First-principles data

crystal & symmetry & case & method & near-Fermi-level density of states (DOS, window half-width ≈ 0.2 eV) [states/eV per atom] \\
\hline
Co2ZrSi2 & I4/mmm & -3% uniaxial strain along [100], other dimensions held & HSE12s & 0.273 \\